Relaxed structures from a DFT study of interstitial H near the interface of HfSiO4 on Si(001)

They can include metastable forms and reference structures, such as a clean host or a free molecule. Learned potentials proposed many of the starting structures, and made any amorphous part.

A periodic cell (H5Hf19O88Si123, charge -1), relaxed in r2SCAN:
235
Lattice="10.8885 0 0 0 10.8885 0 -1.2979 0.0441 32.6726" pbc="T T T"
O 1.201 3.939 0.042
O 3.593 6.829 0.043
O 9.261 1.454 0.119
Si 4.826 5.788 0.434
Si 5.637 10.259 0.445
Si 0.254 5.228 0.453
Si 8.114 2.514 0.628
Si 7.439 8.665 0.62
Si 10.356 0.368 0.683
Si 2.28 2.896 0.739
Si 2.558 7.934 0.723
Si 9.329 4.197 1.732
Si 6.494 1.251 1.759
Si 6.455 6.888 1.79
Si 3.85 9.542 1.849
Si 3.842 4.164 1.893
Si 9.197 9.589 1.872
Si 1.05 1.425 2.042
Si 1.111 6.73 2.053
Si 5.197 2.701 3.13
Si 7.886 5.502 3.088
Si 10.567 8.187 3.202
Si 2.471 10.891 3.229
Si 7.872 0.046 3.28
Si 10.584 2.857 3.287
Si 5.133 8.166 3.283
Si 2.511 5.439 3.387
Si 6.558 4.093 4.492
Si 9.196 6.843 4.548
Si 3.823 1.399 4.558
Si 9.236 1.445 4.615
Si 1.079 9.529 4.565
Si 6.513 9.552 4.622
Si 1.083 4.112 4.69
Si 3.828 6.841 4.699
Si 10.628 0.047 5.925
Si 5.222 5.44 5.941
Si 10.579 5.527 5.947
Si 5.156 0.045 5.962
Si 2.474 2.72 5.97
Si 7.884 2.793 5.956
Si 2.428 8.209 5.984
Si 7.876 8.186 5.968
Si 1.151 1.329 7.311
Si 6.532 1.41 7.308
Si 3.823 4.112 7.305
Si 9.206 4.195 7.306
Si 1.066 6.843 7.325
Si 6.528 6.82 7.346
Si 3.805 9.564 7.341
Si 9.261 9.571 7.29
H 9.473 1.626 7.451
Si 10.403 2.548 8.469
Si 2.468 0.014 8.722
Si 7.877 0.016 8.656
Si 5.172 2.756 8.666
Si 2.402 5.429 8.657
Si 7.885 5.497 8.724
Si -0.29 8.208 8.665
Si 5.138 8.169 8.69
Si 1.003 4.013 9.935
Si 3.831 1.413 10.044
Si 3.747 6.797 10.027
Si 6.531 9.541 10.03
Si 9.18 1.344 10.079
Si 6.515 4.1 10.064
Si 9.262 6.86 10.058
Si 1.066 9.537 10.055
Si 2.463 2.801 11.35
Si -0.237 5.462 11.337
Si 5.184 0.037 11.387
Si 7.841 2.706 11.44
Si 5.13 5.47 11.401
Si 2.413 8.161 11.424
Si 7.884 8.193 11.425
Si -0.318 10.892 11.396
Si 1.11 1.386 12.625
Si 9.249 4.128 12.659
Si 3.824 9.556 12.714
Si 3.814 4.111 12.812
Si 1.054 6.794 12.81
Si 6.49 6.828 12.761
Si 9.231 9.553 12.812
Si 6.48 1.356 12.857
Si -0.232 2.757 13.922
Si 2.437 0.042 14.003
Si 7.851 5.403 14.043
Si 5.165 8.247 14.137
Si 5.139 2.747 14.242
Si 2.463 5.474 14.192
Si -0.323 8.165 14.171
Si 7.85 10.868 14.217
Si 9.322 1.453 15.298
Si 1.051 4.037 15.415
Si 9.083 6.821 15.442
Si 1.149 9.568 15.407
Si 3.66 1.377 15.511
Si 3.854 6.869 15.543
Si 6.598 4.073 15.574
Si 6.517 9.495 15.688
Si -0.126 0.202 16.617
Si -0.505 5.295 16.584
Si 5.62 5.874 16.714
Si 8.353 2.968 16.793
Si 2.735 8.522 16.818
Si 4.892 10.789 16.827
Si 2.011 2.45 16.888
Si 7.314 7.544 16.89
O 9.361 4.197 17.265
O 0.896 1.283 17.406
O 3.844 9.637 17.545
H 9.981 10.343 17.632
O 0.318 6.169 17.684
O 5.351 0.818 18.117
O 8.192 2.045 18.104
H 5.245 5.523 18.107
O 2.076 8.197 18.289
O 2.38 2.991 18.373
O 7.616 7.538 18.511
Hf 0.574 7.164 19.31
O 3.141 0.642 19.625
Si 4.774 0.998 19.609
O -0.326 0.453 19.842
O 9.905 8.561 19.776
Hf 3.187 9.41 19.867
Hf 8.826 1.725 19.951
Hf 1.503 2.091 19.958
O 9.798 5.885 20.014
O -0.13 3.259 20.146
O 4.143 7.729 20.111
O 5.08 2.444 20.238
O 7.503 0.385 20.304
O 4.316 5.043 20.259
O 1.929 6.25 20.337
O 1.264 9.224 20.336
Hf 8.232 7.29 20.364
O 8.309 3.637 20.457
Si -0.238 9.843 20.508
O 5.193 10.535 20.474
Si 9.701 4.387 20.723
Si 3.499 6.365 20.747
Si 4.222 3.613 21.011
O 2.684 3.159 21.089
O 7.591 8.988 21.278
Si 6.613 10.363 21.442
O 7.033 6.224 21.662
O 1.374 0.946 21.887
O 9.327 1.661 22.109
O 3.161 9.758 22.052
O -0.633 9.9 22.071
O 9.948 4.729 22.3
O 3.607 6.56 22.329
O 9.282 7.36 22.358
O 4.886 3.876 22.504
O 5.729 9.246 22.61
Si 2.656 0.292 22.71
O 6.905 0.57 22.655
O 3.825 1.35 22.922
Si 8.012 1.67 23.122
Si 9.648 6.031 23.227
Hf 7.335 8.004 23.2
Hf -0.19 0.395 23.312
Hf 6.536 5.041 23.327
Hf 4.116 8.196 23.317
O 7.327 3.111 23.369
O 5.725 6.966 23.902
O 2.068 7.994 24.02
O 8.237 5.892 24.061
O 1.845 10.898 24.102
Hf 4.565 2.678 24.201
O 0.032 6.18 24.189
O 8.896 0.997 24.353
O 7.833 9.14 24.667
Si 1.333 6.818 24.883
O 5.674 1.302 25.016
O -0.241 10.021 24.954
O 5.612 4.381 25.169
O 2.434 5.665 25.21
O 3.972 9.209 25.158
O 3 3.113 25.327
Hf 1.744 9.432 25.725
Hf 8.859 10.324 25.798
Si 2.522 4.39 26.207
O 0.956 7.679 26.202
Si 5.907 1.095 26.58
Si 4.526 9.263 26.686
O 7.445 0.685 26.921
O -1.055 1.18 26.949
O 1.063 4.279 26.934
O 5.653 8.159 27.056
O 5.063 10.723 27.079
Hf 5.706 4.42 27.216
O 1.206 10.639 27.209
O 5.612 2.491 27.301
O 3.585 4.613 27.441
O 8.983 9.174 27.404
O 3.155 9.098 27.512
O 7.627 4.712 27.729
Si 0.21 0.78 27.818
O 1.134 2.02 28.394
O 5.189 6.146 28.641
Si 5.803 7.652 28.617
Hf 8.411 1.1 28.681
Hf 0.6 4.1 28.784
O 9.57 3.206 28.885
Si 8.479 8.891 28.906
Si 8.649 4.601 28.981
O 7.388 7.679 28.991
O 3.544 0.852 29.05
O -0.921 5.611 29.051
O -0.585 0.301 29.181
O 5.254 3.812 29.536
O 7.843 10.267 29.465
Si 2.317 1.7 29.573
O 1.623 5.72 29.637
O 4.911 8.574 29.575
Hf 3.681 5.051 29.705
Hf 3.355 9.788 29.674
O 7.171 2.08 29.774
O -1.081 8.51 29.82
O 2.413 3.313 29.889
O 1.626 8.78 29.926
O 7.724 4.557 30.322
Si 6.549 3.405 30.427
Hf 0.186 7.023 30.41
O 1.586 0.671 30.6
Hf 0.2 10.106 30.747
O 3.982 5.396 31.584
O 3.859 10.27 31.558
O -0.946 6.103 31.715
H 6.562 8.305 31.921
O 6.114 3.199 31.957
O -1.039 10.812 32.033
O 0.402 8.435 32.058
H 1.69 2.236 32.322

A periodic cell (H5Hf19O88Si123, charge -1), relaxed in r2SCAN:
235
Lattice="10.8885 0 0 0 10.8885 0 -1.2979 0.0441 32.6726" pbc="T T T"
O 9.254 1.432 0.125
O 1.212 3.933 0.05
O 3.589 6.813 0.052
Si 4.823 5.773 0.442
Si 5.628 10.243 0.447
Si 0.256 5.216 0.456
Si 8.11 2.497 0.63
Si 7.431 8.646 0.623
Si 10.351 0.348 0.689
Si 2.284 2.883 0.75
Si 2.554 7.923 0.726
Si 9.332 4.177 1.734
Si 6.48 1.238 1.75
Si 6.45 6.872 1.8
Si 3.843 4.155 1.907
Si 3.845 9.528 1.857
Si 9.186 9.569 1.878
Si 1.043 1.412 2.045
Si 1.105 6.727 2.051
Si 5.201 2.687 3.14
Si 7.892 5.487 3.095
Si 10.557 8.166 3.215
Si 2.469 10.884 3.237
Si 7.848 0.032 3.27
Si 10.581 2.84 3.296
Si 5.124 8.148 3.292
Si 2.493 5.428 3.385
Si 6.564 4.083 4.507
Si 3.839 1.377 4.571
Si 9.223 1.416 4.601
Si 9.196 6.817 4.575
Si 1.087 9.5 4.568
Si 6.504 9.532 4.623
Si 1.082 4.085 4.696
Si 3.818 6.822 4.7
Si 5.22 5.434 5.946
Si 10.593 10.877 5.887
Si 5.15 0.012 5.968
Si 2.5 2.724 5.952
Si 7.884 2.764 5.958
Si 10.579 5.48 5.965
Si 2.432 8.194 5.996
Si 7.859 8.166 5.968
H -0.106 2.601 6.25
Si 0.893 1.545 7.173
Si 6.512 1.399 7.303
Si 3.836 4.096 7.305
Si 9.257 4.095 7.334
Si 1.045 6.84 7.322
Si 9.248 9.542 7.285
Si 6.519 6.81 7.355
Si 3.761 9.588 7.361
Si 7.884 0.024 8.642
Si 2.348 0.098 8.623
Si 2.432 5.461 8.64
Si 5.166 2.745 8.683
Si 7.885 5.461 8.702
Si -0.293 8.208 8.679
Si 5.135 8.193 8.683
Si -0.317 2.764 8.762
Si 3.788 1.383 10.004
Si 3.759 6.823 10.039
Si 9.241 6.854 10.043
Si 1.077 9.562 10.029
Si 6.531 9.557 10.03
Si 9.197 1.37 10.063
Si 1.101 4.126 10.055
Si 6.505 4.102 10.065
Si 5.165 0.05 11.371
Si 7.827 2.707 11.434
Si 2.497 2.778 11.385
Si -0.262 5.508 11.383
Si 5.131 5.476 11.404
Si 2.403 8.183 11.417
Si 7.879 8.197 11.419
Si -0.319 10.886 11.379
Si 1.096 1.382 12.628
Si 9.24 4.121 12.665
Si 3.822 9.562 12.711
Si 3.824 4.124 12.829
Si 1.061 6.825 12.829
Si 6.487 6.836 12.762
Si 9.226 9.56 12.805
Si 6.467 1.359 12.851
Si -0.235 2.759 13.929
Si 2.433 0.045 14.004
Si 7.846 5.407 14.046
Si 5.161 8.253 14.136
Si 2.458 5.482 14.2
Si -0.329 8.184 14.18
Si 7.842 10.872 14.211
Si 5.142 2.75 14.25
Si 9.314 1.455 15.3
Si 1.048 4.042 15.42
Si 9.08 6.826 15.441
Si 1.146 9.578 15.416
Si 3.654 1.381 15.512
Si 3.851 6.876 15.546
Si 6.596 4.079 15.581
Si 6.514 9.501 15.687
Si -0.132 0.21 16.623
Si -0.508 5.301 16.587
Si 5.616 5.883 16.717
Si 8.351 2.972 16.797
Si 2.732 8.527 16.822
Si 4.889 10.793 16.828
Si 2.008 2.455 16.893
Si 7.312 7.55 16.891
O 9.357 4.203 17.265
O 0.889 1.293 17.408
O 3.842 9.641 17.547
H 9.975 10.349 17.637
O 0.315 6.176 17.684
O 5.349 0.822 18.117
O 8.193 2.048 18.107
H 5.242 5.534 18.11
O 2.075 8.2 18.293
O 2.38 2.994 18.378
O 7.617 7.541 18.512
Hf 0.573 7.166 19.314
O 3.14 0.642 19.627
Si 4.773 0.999 19.611
O -0.324 0.453 19.845
O 9.904 8.563 19.778
Hf 3.186 9.411 19.873
Hf 8.827 1.725 19.955
Hf 1.503 2.092 19.964
O 9.799 5.886 20.015
O -0.129 3.26 20.148
O 4.142 7.73 20.112
O 5.079 2.444 20.241
O 7.503 0.385 20.305
O 4.316 5.042 20.262
O 1.929 6.25 20.338
O 1.263 9.223 20.34
Hf 8.23 7.29 20.367
O 8.309 3.638 20.458
Si -0.238 9.844 20.511
O 5.193 10.535 20.474
Si 9.701 4.388 20.725
Si 3.499 6.365 20.749
Si 4.223 3.613 21.015
O 2.684 3.16 21.093
O 7.591 8.988 21.278
Si 6.613 10.363 21.443
O 7.033 6.224 21.662
O 1.375 0.947 21.89
O 9.326 1.661 22.11
O 3.161 9.759 22.053
O -0.634 9.901 22.074
O 9.948 4.729 22.301
O 3.605 6.559 22.331
O 9.283 7.359 22.358
O 4.887 3.876 22.507
O 5.729 9.245 22.61
Si 2.657 0.293 22.713
O 6.906 0.57 22.655
O 3.826 1.351 22.923
Si 8.012 1.669 23.124
Si 9.648 6.031 23.228
Hf 7.335 8.003 23.201
Hf -0.189 0.394 23.316
Hf 6.536 5.04 23.332
Hf 4.117 8.195 23.318
O 7.327 3.11 23.372
O 5.725 6.966 23.903
O 2.07 7.991 24.023
O 8.237 5.893 24.062
O 1.845 10.897 24.104
Hf 4.566 2.676 24.206
O 0.032 6.179 24.189
O 8.896 0.996 24.355
O 7.834 9.14 24.666
Si 1.333 6.816 24.885
O 5.673 1.296 25.017
O -0.241 10.019 24.956
O 5.612 4.379 25.171
O 2.432 5.66 25.213
O 3.974 9.208 25.157
O 2.999 3.109 25.329
Hf 1.745 9.428 25.728
Hf 8.859 10.321 25.801
Si 2.52 4.386 26.21
O 0.955 7.677 26.203
Si 5.906 1.09 26.582
Si 4.527 9.257 26.686
O 7.445 0.682 26.922
O 1.061 4.272 26.935
O -1.055 1.174 26.951
O 5.652 8.152 27.054
O 5.063 10.717 27.082
Hf 5.703 4.415 27.222
O 1.208 10.636 27.209
O 5.606 2.486 27.3
O 3.582 4.608 27.443
O 8.982 9.169 27.405
O 3.153 9.091 27.508
O 7.626 4.704 27.73
Si 0.21 0.775 27.822
O 1.132 2.015 28.398
O 5.188 6.139 28.643
Si 5.802 7.645 28.616
Hf 8.411 1.093 28.683
Hf 0.6 4.094 28.786
O 9.569 3.199 28.888
Si 8.478 8.885 28.907
Si 8.648 4.593 28.983
O -0.922 5.603 29.05
O 7.387 7.672 28.989
O 3.54 0.845 29.056
O -0.586 0.293 29.183
O 5.253 3.807 29.537
O 7.84 10.26 29.464
Si 2.314 1.694 29.579
O 1.622 5.714 29.637
O 4.91 8.569 29.573
Hf 3.679 5.045 29.711
Hf 3.351 9.779 29.674
O 7.169 2.074 29.772
O -1.084 8.502 29.822
O 2.412 3.307 29.894
O 1.622 8.775 29.918
O 7.723 4.549 30.323
Si 6.548 3.397 30.429
Hf 0.184 7.015 30.411
O 1.581 0.666 30.606
Hf 0.199 10.097 30.75
O 3.98 5.388 31.589
O 3.845 10.249 31.561
O -0.944 6.089 31.715
H 6.547 8.278 31.924
O 6.114 3.187 31.958
O -1.045 10.793 32.038
O 0.407 8.424 32.053
H 1.696 2.225 32.333

A periodic cell (H5Hf19O88Si123, charge -1), relaxed in r2SCAN:
235
Lattice="10.8885 0 0 0 10.8885 0 -1.2979 0.0441 32.6726" pbc="T T T"
O 1.235 3.933 0.042
O 3.595 6.797 0.043
O 9.252 1.397 0.111
Si 4.832 5.764 0.438
Si 5.662 10.232 0.435
Si 0.27 5.207 0.455
Si 8.122 2.474 0.621
Si 7.459 8.632 0.613
Si 10.364 0.334 0.684
Si 2.298 2.878 0.748
Si 2.571 7.913 0.721
Si 9.346 4.15 1.715
Si 6.499 1.225 1.767
Si 6.465 6.862 1.784
Si 3.88 9.518 1.834
Si 3.857 4.143 1.91
Si 9.21 9.554 1.878
Si 1.055 1.404 2.037
Si 1.123 6.713 2.055
Si 7.901 5.455 3.054
Si 5.206 2.674 3.153
Si 10.575 8.159 3.212
Si 2.502 10.875 3.197
Si 7.873 0.011 3.28
Si 10.593 2.832 3.291
Si 5.146 8.142 3.28
Si 2.519 5.421 3.393
Si 6.576 4.08 4.496
Si 9.202 6.781 4.527
Si 1.12 9.514 4.534
Si 3.816 1.376 4.575
Si 9.231 1.416 4.608
Si 6.513 9.528 4.63
Si 1.086 4.09 4.693
Si 3.841 6.825 4.704
Si -0.201 0.033 5.856
Si 5.231 5.425 5.944
Si 7.873 8.101 5.91
Si 5.152 0.019 5.96
Si 2.452 2.701 5.984
Si 7.888 2.767 5.956
Si 10.581 5.488 5.957
Si 2.432 8.194 5.983
Si 9.526 9.285 7.032
Si 1.074 1.358 7.342
Si 6.45 1.464 7.292
Si 3.815 4.106 7.306
Si 9.24 4.12 7.337
Si 1.07 6.822 7.315
Si 3.789 9.563 7.345
Si 6.534 6.802 7.354
H 8.556 10.262 7.935
Si 2.449 5.465 8.628
Si 2.428 0.024 8.719
Si -0.288 2.746 8.677
Si 5.142 2.779 8.68
Si 7.888 5.465 8.724
Si -0.24 8.156 8.681
Si 5.151 8.183 8.682
Si 7.614 0.286 8.883
Si 3.811 1.415 10.041
Si 1.095 4.124 10.018
Si 3.764 6.829 10.039
Si 9.242 6.867 10.049
Si 9.214 1.451 10.089
Si 6.498 4.106 10.076
Si 1.054 9.542 10.061
Si 6.465 9.554 10.095
Si -0.332 0.017 11.368
Si 5.144 0.056 11.419
Si 2.473 2.794 11.379
Si -0.264 5.503 11.364
Si 5.13 5.494 11.402
Si 2.412 8.18 11.425
Si 7.876 8.207 11.415
Si 7.834 2.743 11.455
Si 1.076 1.401 12.627
Si 9.226 4.164 12.685
Si 3.787 9.583 12.742
Si 3.813 4.14 12.821
Si 1.051 6.827 12.818
Si 6.473 6.862 12.762
Si 9.213 9.579 12.799
Si 6.466 1.379 12.86
Si -0.251 2.782 13.922
Si 2.393 0.067 14.016
Si 7.832 5.451 14.053
Si 5.147 8.272 14.136
Si 5.133 2.769 14.244
Si 2.451 5.497 14.194
Si -0.339 8.198 14.162
Si 7.828 10.889 14.214
Si 9.301 1.476 15.294
Si 1.039 4.054 15.412
Si 9.073 6.858 15.447
Si 1.118 9.591 15.422
Si 3.643 1.398 15.506
Si 3.842 6.893 15.542
Si 6.584 4.103 15.575
Si 6.502 9.513 15.684
Si -0.153 0.229 16.623
Si -0.515 5.319 16.576
Si 5.606 5.902 16.715
Si 8.338 2.992 16.79
Si 2.719 8.541 16.814
Si 4.878 10.808 16.819
Si 1.997 2.468 16.886
Si 7.303 7.569 16.892
O 9.345 4.224 17.254
O 0.877 1.306 17.406
O 3.827 9.659 17.539
H 9.94 10.386 17.64
O 0.312 6.185 17.679
O 5.34 0.834 18.111
O 8.186 2.071 18.104
H 5.228 5.547 18.106
O 2.072 8.206 18.288
O 2.372 3.005 18.372
O 7.601 7.563 18.515
Hf 0.569 7.173 19.307
O 3.136 0.652 19.625
Si 4.768 1.008 19.606
O -0.328 0.464 19.843
O 9.902 8.572 19.774
Hf 8.822 1.738 19.948
Hf 3.182 9.419 19.861
Hf 1.497 2.101 19.956
O 9.793 5.895 20.01
O -0.136 3.269 20.142
O 4.137 7.738 20.11
O 5.076 2.452 20.239
O 7.5 0.395 20.299
O 4.312 5.05 20.258
O 1.923 6.257 20.333
O 1.261 9.234 20.334
Hf 8.228 7.301 20.361
O 8.303 3.648 20.46
Si -0.241 9.854 20.506
O 5.191 10.543 20.468
Si 9.697 4.397 20.721
Si 3.494 6.372 20.743
Si 4.218 3.62 21.011
O 2.679 3.167 21.089
O 7.591 8.998 21.277
Si 6.61 10.371 21.436
O 7.031 6.234 21.66
O 1.372 0.955 21.889
O 3.158 9.765 22.049
O 9.323 1.668 22.108
O -0.635 9.908 22.07
O 9.947 4.739 22.297
O 3.6 6.564 22.326
O 9.28 7.369 22.358
O 4.884 3.884 22.503
O 5.726 9.252 22.604
Si 2.655 0.299 22.709
O 6.902 0.576 22.651
O 3.826 1.356 22.921
Si 8.009 1.674 23.121
Si 9.646 6.039 23.226
Hf 7.331 8.011 23.196
Hf -0.19 0.402 23.31
Hf 6.535 5.048 23.325
Hf 4.113 8.2 23.31
O 7.319 3.113 23.371
O 5.722 6.971 23.897
O 2.066 7.994 24.018
O 8.235 5.897 24.059
O 1.846 10.901 24.101
Hf 4.575 2.678 24.2
O 0.03 6.183 24.188
O 8.894 0.999 24.353
O 7.83 9.143 24.667
Si 1.332 6.819 24.882
O 5.678 1.296 25.014
O -0.24 10.023 24.951
O 5.616 4.385 25.17
O 2.431 5.663 25.212
O 3.973 9.205 25.156
O 3.008 3.113 25.325
Hf 1.746 9.431 25.72
Hf 8.861 10.324 25.795
Si 2.525 4.388 26.207
O 0.957 7.681 26.201
Si 5.91 1.089 26.578
Si 4.531 9.253 26.682
O 7.449 0.684 26.922
O 1.068 4.27 26.936
O -1.049 1.173 26.951
O 5.656 8.146 27.051
O 5.073 10.712 27.075
Hf 5.71 4.414 27.215
O 1.215 10.634 27.208
O 5.607 2.485 27.297
O 3.588 4.611 27.441
O 8.99 9.172 27.402
O 3.161 9.091 27.512
O 7.632 4.697 27.733
Si 0.216 0.772 27.819
O 1.139 2.011 28.397
O 5.199 6.134 28.644
Si 5.811 7.641 28.612
Hf 8.418 1.086 28.682
Hf 0.605 4.088 28.785
O 9.575 3.192 28.891
Si 8.488 8.88 28.902
O 3.55 0.844 29.046
Si 8.652 4.585 28.986
O 7.397 7.668 28.982
O -0.918 5.596 29.056
O -0.576 0.289 29.182
O 5.256 3.799 29.538
O 7.852 10.254 29.467
Si 2.324 1.69 29.573
O 1.627 5.708 29.639
O 4.922 8.564 29.572
Hf 3.687 5.039 29.706
Hf 3.366 9.778 29.668
O 7.172 2.065 29.768
O -1.07 8.495 29.815
O 2.419 3.302 29.891
O 1.639 8.769 29.926
O 7.726 4.538 30.327
Si 6.551 3.387 30.427
Hf 0.19 7.006 30.413
O 1.597 0.658 30.601
Hf 0.213 10.089 30.742
O 3.882 10.262 31.55
O 3.989 5.372 31.588
O -0.943 6.086 31.718
H 6.597 8.268 31.92
O 6.118 3.167 31.957
O -1.024 10.781 32.039
O 0.414 8.414 32.056
H 1.713 2.218 32.333

A periodic cell (H5Hf19O88Si123, net moment 1 μB), relaxed in r2SCAN:
235
Lattice="10.8885 0 0 0 10.8885 0 -1.2979 0.0441 32.6726" pbc="T T T"
O 1.232 3.933 0.042
O 9.251 1.402 0.115
O 3.603 6.802 0.055
Si 0.27 5.212 0.44
Si 4.839 5.764 0.425
Si 5.657 10.236 0.422
Si 8.12 2.481 0.613
Si 7.458 8.637 0.602
Si 10.364 0.336 0.676
Si 2.298 2.877 0.735
Si 2.568 7.916 0.71
Si 9.348 4.156 1.704
Si 6.497 1.228 1.756
Si 6.468 6.865 1.775
Si 3.876 9.521 1.825
Si 3.86 4.143 1.896
Si 9.208 9.556 1.868
Si 1.055 1.407 2.029
Si 1.122 6.715 2.045
Si 7.902 5.457 3.046
Si 5.206 2.676 3.143
Si 10.576 8.16 3.202
Si 2.505 10.88 3.187
Si 7.872 0.014 3.265
Si 10.592 2.836 3.28
Si 5.145 8.146 3.268
Si 2.52 5.421 3.378
Si 6.577 4.081 4.486
Si 9.205 6.777 4.516
Si 1.128 9.515 4.519
Si 3.817 1.378 4.566
Si 9.23 1.416 4.593
Si 6.516 9.533 4.614
Si 1.09 4.093 4.677
Si 3.841 6.824 4.687
Si -0.2 0.039 5.846
Si 7.89 2.769 5.95
Si 5.229 5.425 5.935
Si 10.585 5.484 5.948
Si 7.865 8.102 5.9
Si 5.151 0.018 5.955
Si 2.453 2.704 5.975
Si 2.436 8.193 5.973
Si 9.515 9.296 7.024
Si 1.078 1.357 7.336
Si 6.452 1.463 7.287
Si 3.813 4.109 7.296
Si 9.242 4.122 7.329
Si 1.078 6.817 7.306
Si 6.534 6.8 7.347
Si 3.787 9.563 7.337
H 8.562 10.26 7.927
Si 2.449 5.464 8.632
Si 2.432 0.023 8.715
Si -0.288 2.748 8.675
Si 5.138 2.785 8.678
Si 7.889 5.461 8.72
Si -0.238 8.155 8.676
Si 5.147 8.183 8.681
Si 7.626 0.273 8.878
Si 3.809 1.415 10.039
Si 1.095 4.125 10.019
Si 3.761 6.828 10.04
Si 9.239 6.863 10.044
Si 9.217 1.448 10.088
Si 6.498 4.11 10.074
Si 1.056 9.545 10.057
Si 6.467 9.549 10.094
Si -0.334 0.014 11.379
Si 5.137 0.055 11.424
Si 2.475 2.794 11.387
Si -0.265 5.503 11.37
Si 5.128 5.49 11.409
Si 2.408 8.18 11.431
Si 7.879 8.206 11.424
Si 7.833 2.748 11.461
Si 1.08 1.397 12.634
Si 9.231 4.161 12.69
Si 3.787 9.576 12.748
Si 3.814 4.138 12.828
Si 1.053 6.822 12.825
Si 6.476 6.854 12.769
Si 9.214 9.576 12.808
Si 6.468 1.375 12.861
Si -0.25 2.778 13.934
Si 2.4 0.061 14.026
Si 7.833 5.438 14.063
Si 5.148 8.267 14.147
Si 2.452 5.491 14.206
Si -0.338 8.191 14.171
Si 7.831 10.883 14.219
Si 5.133 2.766 14.251
Si 9.299 1.47 15.3
Si 1.039 4.053 15.424
Si 1.12 9.582 15.425
Si 3.645 1.397 15.514
Si 9.071 6.851 15.451
Si 6.584 4.096 15.586
Si 3.84 6.888 15.553
Si 6.503 9.513 15.692
Si -0.157 0.217 16.625
Si -0.515 5.32 16.589
Si 5.606 5.897 16.726
Si 8.34 2.986 16.802
Si 2.718 8.541 16.828
Si 4.878 10.806 16.828
Si 1.994 2.462 16.897
Si 7.303 7.566 16.902
O 9.345 4.222 17.256
O 0.877 1.294 17.388
O 3.832 9.654 17.53
H 9.938 10.372 17.64
O 0.312 6.194 17.678
O 5.341 0.831 18.114
O 8.188 2.059 18.107
H 5.229 5.542 18.116
O 2.062 8.216 18.294
O 2.364 2.997 18.379
O 7.606 7.559 18.515
Hf 0.567 7.175 19.321
O 3.135 0.65 19.625
Si 4.768 1.007 19.612
O -0.326 0.46 19.845
O 9.898 8.572 19.777
Hf 3.181 9.422 19.896
Hf 8.823 1.731 19.961
Hf 1.5 2.104 19.984
O 9.795 5.893 20.012
O -0.133 3.269 20.149
O 4.139 7.738 20.098
O 5.076 2.453 20.237
O 7.497 0.393 20.304
O 4.318 5.05 20.254
O 1.929 6.255 20.33
Hf 8.227 7.298 20.373
O 1.256 9.222 20.35
O 8.305 3.646 20.456
Si -0.244 9.851 20.515
O 5.187 10.542 20.474
Si 9.697 4.396 20.726
Si 3.501 6.373 20.74
Si 4.226 3.624 21.014
O 2.685 3.175 21.099
O 7.589 8.996 21.281
Si 6.608 10.369 21.445
O 7.032 6.232 21.661
O 1.375 0.955 21.893
O 9.322 1.668 22.11
O 3.157 9.765 22.056
O -0.64 9.911 22.077
O 9.944 4.737 22.3
O 3.607 6.569 22.321
O 9.282 7.367 22.357
O 4.89 3.886 22.504
O 5.724 9.25 22.609
Si 2.657 0.3 22.718
O 6.903 0.575 22.657
O 3.829 1.355 22.919
Si 8.009 1.673 23.126
Si 9.648 6.039 23.229
Hf 7.333 8.01 23.203
Hf -0.191 0.402 23.32
Hf 6.539 5.046 23.33
Hf 4.118 8.194 23.323
O 7.323 3.113 23.374
O 5.724 6.969 23.905
O 2.069 7.994 24.022
O 8.236 5.903 24.061
O 1.846 10.905 24.108
Hf 4.575 2.679 24.2
O 0.032 6.184 24.189
O 8.896 1 24.355
O 7.827 9.146 24.669
Si 1.335 6.817 24.884
O 5.678 1.298 25.015
O -0.239 10.023 24.957
O 5.616 4.385 25.169
O 2.436 5.663 25.21
O 3.97 9.209 25.162
O 3.009 3.111 25.326
Hf 1.743 9.431 25.725
Hf 8.859 10.324 25.799
Si 2.525 4.387 26.204
O 0.961 7.678 26.205
Si 5.91 1.093 26.579
Si 4.533 9.26 26.686
O 7.447 0.682 26.922
O 1.066 4.271 26.93
O -1.051 1.174 26.95
O 5.658 8.155 27.056
O 5.067 10.72 27.08
Hf 5.711 4.418 27.211
O 1.209 10.623 27.222
O 5.614 2.489 27.299
O 3.586 4.609 27.443
O 8.984 9.172 27.404
O 3.165 9.092 27.519
O 7.63 4.705 27.732
Si 0.213 0.773 27.819
O 1.139 2.012 28.392
O 5.194 6.138 28.64
Si 5.808 7.644 28.615
Hf 8.413 1.092 28.68
Hf 0.604 4.088 28.777
O 9.573 3.199 28.887
Si 8.48 8.886 28.903
O 3.55 0.845 29.046
Si 8.65 4.592 28.983
O 7.392 7.671 28.992
O -0.919 5.604 29.052
O -0.582 0.299 29.185
O 5.254 3.802 29.538
O 7.847 10.26 29.47
Si 2.323 1.692 29.568
O 1.625 5.711 29.634
O 4.916 8.563 29.579
Hf 3.684 5.041 29.693
Hf 3.359 9.777 29.652
O 7.174 2.069 29.776
O -1.076 8.502 29.814
O 2.415 3.304 29.889
O 1.63 8.766 29.919
O 7.726 4.546 30.326
Si 6.55 3.394 30.423
Hf 0.185 7.009 30.391
O 1.595 0.658 30.596
Hf 0.211 10.091 30.731
O 3.874 10.264 31.546
O 3.992 5.375 31.582
O -0.944 6.091 31.712
H 6.596 8.271 31.911
O 6.116 3.177 31.956
O -1.021 10.779 32.041
O 0.414 8.414 32.05
H 1.71 2.209 32.326
